Computed values

* Ir(CH₂CHCH)(CO)₃ on the (211) surface of iridium: rev-vdW-DF2 (remark: some starts fell apart, so it may be short-lived) minimum Ir(ads)-Ir(surf) bond distance 2.75 angstrom, smallest bond length between C of the adsorbate and Ir of the surface 1.95 angstrom, longest Ir–C bond in the adsorbed species 2.18 angstrom, max. C-C bond length (adsorbate) 1.46 angstrom, longest C–O bond in the adsorbed species 1.19 angstrom